DFT results

Formula, System, Method, Remark, Result
OH-terminated amorphous HfO2 (6.7 OH nm⁻²), "reaction O-H* + ZrCl4 → O-ZrCl3* + HCl at a full inhibitor layer of aniline (bound by aniline + OH* → C6H6N* + H2O; 4.2 per nm²), less one molecule per cell,, 1.19 nm² cell, gas at 10 Pa", transition-state theory on HSE06-D3(BJ)//r2SCAN+rVV10, not checked against measurements; one patch of a glass that a learned potential made; with estimated vibrations, "E_a(from adsorbed state, 250 °C) in the Arrhenius rate law 1.29 eV; log10 of the first-order rate constant for reaction of the adsorbed species, in s⁻¹, at 250 °C 0.6; decadic logarithm of the reverse reaction rate constant, k in s⁻¹, at 250 °C 11.1; log10 of the reaction probability per impingement at T = 250 °C 0.0"
tungsten (110) surface with an ordered (2×1) oxygen adlayer in three-fold hollows at half-monolayer coverage, "reaction MoO2Cl2 → MoO2Cl* + Cl* at a full inhibitor layer of (dimethylamino)trimethylsilane (bound by SiMe3(NMe2) → SiC3H9* + C2H6N*; 1.2 per nm²), 1.70 nm² cell, gas at 10 Pa", transition-state theory on r2SCAN+rVV10, not checked against measurements; an unconfirmed saddle; with estimated vibrations, "E_a(from adsorbed state, 400 °C) in the Arrhenius rate law 0.19 eV; lg(A/s⁻¹) for the forward reaction of the adsorbed reactant, T = 400 °C 13.2; log10 of the first-order rate constant for reaction of the adsorbed species, in s⁻¹, at 400 °C 11.8; decadic logarithm of the reverse reaction rate constant, k in s⁻¹, at 400 °C 9.9; log₁₀ of the forward reaction rate per surface site (s⁻¹) at 400 °C, back reaction ignored 4.2"
amorphous SiO2 with 4.1 OH per nm², "reaction O-H* + Ru(tmm)(CO)3 → O-Ru(CO)3(tmm·H)* (Ru(tmm)(CO)3 = tricarbonyl(trimethylenemethane)ruthenium) at a full inhibitor layer of (dimethylamino)dimethyl(3,3,3-trifluoropropyl)silane (bound by SiMe2(C2H4CF3)(NMe2) + H* → SiC5H10F3* + C2H7N; 2.1 per nm²), less one molecule per cell,, 1.45 nm² cell, gas at 10 Pa", transition-state theory on r2SCAN+rVV10, not checked against measurements; one patch of a glass that a learned potential made; the slab has a lower form; with estimated vibrations, "E_a(from adsorbed state, 250 °C) in the Arrhenius rate law 1.22 eV; lg(A/s⁻¹) for the forward reaction of the adsorbed reactant, T = 250 °C 12.2; log10 of the first-order rate constant for reaction of the adsorbed species, in s⁻¹, at 250 °C 0.4; decadic logarithm of the reverse reaction rate constant, k in s⁻¹, at 250 °C 1.1; log₁₀ of the forward reaction rate per surface site (s⁻¹) at 250 °C, back reaction ignored -7.7"
clean Ru(0001) surface, "reaction HfCl4 → HfCl3* + Cl* at a full inhibitor layer of butylsilane (bound by SiH3(nBu) → SiC4H10* + H2; 6.3 per nm²), 1.57 nm² cell, gas at 10 Pa", transition-state theory on r2SCAN+rVV10, "not checked against measurements; from a constrained structure, not a true saddle; the inhibitors move aside, over an unknown barrier; the reference layer relaxed to a lower form; with estimated vibrations", "E_a(from adsorbed state, 250 °C) in the Arrhenius rate law 4.72 eV; lg(A/s⁻¹) for the forward reaction of the adsorbed reactant, T = 250 °C 12.0; log10 of the first-order rate constant for reaction of the adsorbed species, in s⁻¹, at 250 °C -33.5; log10 of the reaction probability per impingement at T = 250 °C -47.6"
"hydroxylated hexagonal La2O3(0001), with 10.0 OH per nm²", "reaction [C6H6N]* + Ru(EtCp)2 → EtCp* + [C6H6N]Ru(EtCp) (Ru(EtCp)2 = bis(ethylcyclopentadienyl)ruthenium) at a full inhibitor layer of aniline (bound by aniline + OH* → C6H6N* + H2O; 3.3 per nm²), 1.20 nm² cell, gas at 10 Pa", transition-state theory on optB88-vdW//r2SCAN+rVV10, "not checked against measurements; from a constrained structure, not a true saddle; the slab has a lower form; the surface has many forms, and lower ones may exist; with estimated vibrations", "E_a(from adsorbed state, 250 °C) in the Arrhenius rate law 5.45 eV; log10 of the first-order rate constant for reaction of the adsorbed species, in s⁻¹, at 250 °C -39.7; log10 of the reaction probability per impingement at T = 250 °C -49.4"
clean Cu(111) surface, "reaction Ta(NMe2)5 → Ta(NMe2)4* + NMe2* (Ta(NMe2)5 = pentakis(dimethylamido)tantalum) at a full inhibitor layer of aniline (bound by aniline → C6H6N* + ½ H2; 5.4 per nm²), 1.48 nm² cell, gas at 10 Pa", transition-state theory on r2SCAN+rVV10, "not checked against measurements; a higher saddle may lie on the way; a surface atom is drawn up, over an unknown barrier; an unconfirmed saddle; with estimated vibrations", "E_a(from adsorbed state, 250 °C) in the Arrhenius rate law 2.93 eV; lg(A/s⁻¹) for the forward reaction of the adsorbed reactant, T = 250 °C 14.1; log10 of the first-order rate constant for reaction of the adsorbed species, in s⁻¹, at 250 °C -14.1; log₁₀ of the forward reaction rate per surface site (s⁻¹) at 250 °C, back reaction ignored -24.7"
amorphous MoO3 with 4.1 OH per nm² (a model of molybdenum's native oxide), "reaction [C4H12NSi]* + Ru(tmm)(CO)3 → [C4H12NSi]Ru(tmm)(CO)2* + CO (Ru(tmm)(CO)3 = tricarbonyl(trimethylenemethane)ruthenium) at a full inhibitor layer of bis(dimethylamino)dimethylsilane (bound by SiMe2(NMe2)2 + H* → SiC4H12N* + C2H7N; 2.0 per nm²), 1.46 nm² cell, gas at 10 Pa", transition-state theory on r2SCAN+rVV10, not checked against measurements; an unconfirmed saddle; one patch of a glass that a learned potential made; with estimated vibrations, "E_a(from adsorbed state, 250 °C) in the Arrhenius rate law 1.77 eV; lg(A/s⁻¹) for the forward reaction of the adsorbed reactant, T = 250 °C 13.2; log10 of the first-order rate constant for reaction of the adsorbed species, in s⁻¹, at 250 °C -3.9; decadic logarithm of the reverse reaction rate constant, k in s⁻¹, at 250 °C 3.9; log10 of the reaction probability per impingement at T = 250 °C -17.1"
bare TiN(100), "reaction [C4H9S]* + WF6 → F* + [C4H9S]WF5 at a full inhibitor layer of butanethiol (bound by BuSH → C4H9S* + ½ H2; 5.6 per nm²), less one molecule per cell,, 1.78 nm² cell, gas at 10 Pa", transition-state theory on optB88-vdW//r2SCAN+rVV10, "not checked against measurements; from a constrained structure, not a true saddle; the reference layer relaxed to a lower form; the top may be a constrained point on the way into the layer; with estimated vibrations", "E_a(from adsorbed state, 400 °C) in the Arrhenius rate law 0.69 eV; log10 of the first-order rate constant for reaction of the adsorbed species, in s⁻¹, at 400 °C 5.7; log10 of the reaction probability per impingement at T = 400 °C -5.8"
"amorphous Si2N2O slab bearing NH2 (1.7 nm⁻²), OH (3.4 nm⁻²) and NH (3.4 nm⁻²)", "reaction O-H* + MoCl5 → O-MoCl4* + HCl, 1.18 nm² cell, gas at 10 Pa", transition-state theory on rev-vdW-DF2//r2SCAN+rVV10, this method missed its lab check on sticking probabilities; includes a surface proton's move; its edge-sharing tetrahedra may be unusually reactive; one patch of a glass that a learned potential made; the products lie above the transition state; the saddle may be that of another motion; the slab has a lower form, "E_a(from adsorbed state, 250 °C) in the Arrhenius rate law 0.49 eV; log10 of the first-order rate constant for reaction of the adsorbed species, in s⁻¹, at 250 °C 9.5"
"OH-terminated wz-CoO(0001), 5.7 bridge-bonded OH per nm², a model for cobalt's native oxide", "reaction Ru(EtCp)2 → C14H17Ru* + H* (by C-H scission, and then H2O leaves to the gas; Ru(EtCp)2 = bis(ethylcyclopentadienyl)ruthenium) at a full inhibitor layer of 3-hexyne (bound by hexyne + H* → C6H11*; 2.8 per nm²), less one molecule per cell,, 1.40 nm² cell, gas at 10 Pa", transition-state theory on rev-vdW-DF2//r2SCAN+rVV10, not checked against measurements; this method nearly closes the oxide's gap; with estimated vibrations, "E_a(from adsorbed state, 250 °C) in the Arrhenius rate law 1.37 eV; log10 of the first-order rate constant for reaction of the adsorbed species, in s⁻¹, at 250 °C -1.1; decadic logarithm of the reverse reaction rate constant, k in s⁻¹, at 250 °C 9.0; Arrhenius activation energy of the gaseous product's desorption step, 250 °C 0.84 eV; decadic logarithm of the rate constant for release of the gaseous product from the surface in s⁻¹ at 250 °C 9.0; log10 of the reaction probability per impingement at T = 250 °C -12.9"
"amorphous WO3 slab with a surface OH density of 4.1 per nm², modeling the native oxide on tungsten", "reaction O-H* + MoCl5 → O-MoCl4* + HCl at a full inhibitor layer of acetic acid (bound by AcOH + OH* → C2H3O2* + H2O; 3.4 per nm²), 1.46 nm² cell, gas at 10 Pa", transition-state theory on optB88-vdW//r2SCAN+rVV10, "not checked against measurements; an unconfirmed saddle; may be too low, as electrons probably enter the slab's coarsely sampled conduction band; one patch of a glass that a learned potential made; with estimated vibrations", "E_a(from adsorbed state, 400 °C) in the Arrhenius rate law 1.74 eV; log10 of the first-order rate constant for reaction of the adsorbed species, in s⁻¹, at 400 °C 1.1; log10 of the reaction probability per impingement at T = 400 °C -8.9"
clean Mo(110) surface, "reaction ZnEt2 → ZnEt* + Et* (ZnEt2 = diethylzinc) at a full inhibitor layer of butanethiol (bound by BuSH → C4H9S* + ½ H2; 5.9 per nm²), 1.54 nm² cell, gas at 10 Pa", transition-state theory on r2SCAN+rVV10, "not checked against measurements; from a constrained structure, not a true saddle; the inhibitors move aside, over an unknown barrier; the top may be a constrained point on the way into the layer; with estimated vibrations", "E_a(from adsorbed state, 250 °C) in the Arrhenius rate law 1.58 eV; lg(A/s⁻¹) for the forward reaction of the adsorbed reactant, T = 250 °C 12.4; log10 of the first-order rate constant for reaction of the adsorbed species, in s⁻¹, at 250 °C -2.9; decadic logarithm of the reverse reaction rate constant, k in s⁻¹, at 250 °C 3.7; log₁₀ of the forward reaction rate per surface site (s⁻¹) at 250 °C, back reaction ignored -12.4"
hydroxylated rutile SnO2(110) with terminal and bridging OH at 4.7 and 4.7 per nm² respectively, "reaction O-H* + HfCl4 → O-HfCl3* + HCl at a full inhibitor layer of (dimethylamino)trimethylsilane (bound by SiMe3(NMe2) + H* → SiC3H9* + C2H7N; 2.3 per nm²), less one molecule per cell,, 1.29 nm² cell, gas at 10 Pa", transition-state theory on HSE06-D3(BJ)//r2SCAN+rVV10, not checked against measurements; an unconfirmed saddle; sensitive to the slab's thickness; with estimated vibrations, "E_a(from adsorbed state, 250 °C) in the Arrhenius rate law 0.82 eV; log10 of the first-order rate constant for reaction of the adsorbed species, in s⁻¹, at 250 °C 5.2; decadic logarithm of the reverse reaction rate constant, k in s⁻¹, at 250 °C 10.8; log10 of the reaction probability per impingement at T = 250 °C 0.0"
clean RuO2(110), "reaction HfCl4 → HfCl3* + Cl*, 1.18 nm² cell, gas at 10 Pa", transition-state theory on rev-vdW-DF2//r2SCAN+rVV10, this method missed its lab check on sticking probabilities; its electronic state is in doubt; r2SCAN+rVV10's magnetism here may be an artefact, "E_a(from adsorbed state, 250 °C) in the Arrhenius rate law 0.09 eV; log10 of the first-order rate constant for reaction of the adsorbed species, in s⁻¹, at 250 °C 11.7; decadic logarithm of the reverse reaction rate constant, k in s⁻¹, at 250 °C 3.2; log10 of the reaction probability per impingement at T = 250 °C 0.0"
OH-terminated amorphous InGaZnO4 (6.9 OH nm⁻²), "reaction O-H* + Ru(EtCp)2 → O-Ru(EtCp)* + EtCpH (Ru(EtCp)2 = bis(ethylcyclopentadienyl)ruthenium) at a full inhibitor layer of aniline (bound by aniline + OH* → C6H6N* + H2O; 4.3 per nm²), less one molecule per cell,, 1.16 nm² cell, gas at 10 Pa", transition-state theory on optB88-vdW//r2SCAN+rVV10, "not checked against measurements; a spectator ligand has slipped on or left its metal; an upper limit; crowded by its periodic images; from a constrained structure, not a true saddle; one patch of a glass that a learned potential made; the slab has a lower form; with estimated vibrations", "E_a(from adsorbed state, 250 °C) in the Arrhenius rate law 3.24 eV; log10 of the first-order rate constant for reaction of the adsorbed species, in s⁻¹, at 250 °C -18.5"
"amorphous Si3N4 with 4.3 NH2 and 4.3 NH per nm², carrying the product of N-H* + CoCp2 → N-Co(C5H5)* + CpH", "reaction Co(C5H5)* + H2 → CoH* + CpH, 1.16 nm² cell, gas at 10 Pa", transition-state theory on rev-vdW-DF2//r2SCAN+rVV10, not checked against measurements; a bond of the adsorbed molecule is much longer than in the gas; includes a rearrangement of the surface; its edge-sharing tetrahedra may be unusually reactive; one patch of a glass that a learned potential made; the precursor's own reaction is doubtful; the reference surface relaxed to a lower form; the slab has a lower form, "E_a(from adsorbed state, 250 °C) in the Arrhenius rate law 0.62 eV; log10 of the first-order rate constant for reaction of the adsorbed species, in s⁻¹, at 250 °C 7.3"